crystal & symmetry & system & theory & unit-cell parameter a [Å] & cell length b [Å] & unit-cell parameter c [Å] & ρ [g cm⁻³] & mean distance to the closest neighbouring atom [Å] & shortest Si–neighbor distance in the first coordination shell [Å] \\
\hline
Sn2Ge3SiN8 & C2/m, No. 12 & [100] axis strained uniaxially by -0.8% & GGA-PBEsol & 10.21 & 6.012 & 5.954 & 6.601 & 1.943 & 1.921 \\